## hexagonal Ca3Sn [#176], (10-11) surface, thickness t = 12.4 Å
HSEsol results
calculated band gap: 0.00 eV

## tetragonal Cu3SnO4 [#107]
MACE-MPA-0 (machine-learned potential) results
remark: doubtful: it includes the strain energy of another functional's geometry
energy of mixing from SnO and CuO in the P4/nmm structure: 18.05 meV/atom

## Rb2LiVS4 [Fddd], (010) surface, 16.3 Å film
HSE06 hybrid DFT results
electron affinity: 3.51 eV

## tetragonal YScZnIn [#131]
HISS results
bulk modulus: 70 GPa

## monoclinic In2HfSiO7 [#8], (010) surface, thickness t = 13.2 Å
HSE06 hybrid DFT results
mean distance to the nearest neighbour: 1.832 Å
distance between the film's outermost nuclei: 12.54 Å
shortest distance between two atoms: 1.607 Å

## tetragonal YPd5Al [#123]
HSE06 hybrid DFT results
density of states within about 0.4 eV of the Fermi level: 0.235 states/eV per atom

## rhombohedral HfV3C4 [#166], neutral antisite hafnium on the vanadium sublattice (Hf_V) (site 2 of 2), supercell size: 32 atoms, reference: pure elements
MS-PBEl results
remark: doubtful: it includes the strain energy of another functional's geometry
formation energy: -0.50 eV

## trigonal Zr3NiAuCuAl3 [#143], neutral vacant aluminum site (VAl), 27 atoms/cell
HSE06 hybrid DFT results
density of states within about 0.4 eV of the Fermi level: 0.440 states/eV per atom